First-principles data

HfS2(P-3m1):Br_S 2.08%, 6.2×10²⁰ cm⁻³ (layered crystal in bulk form, neutral dopant superlattice, r2SCAN+rVV10 cell parameters of the undoped host, SOC excluded) was studied in HSE06 on r²SCAN+rVV10 geometries (remark: not checked against measurements), where its band velocity at EF normalised to the undoped value after correction for band folding by the dopant array equals 0.99, its unfolded spectral weight at the Fermi level equals 84 %, its Br band character at EF equals 0.2 % and its host band weight on the substitution site before doping (at the Fermi surface) equals 0.4 %.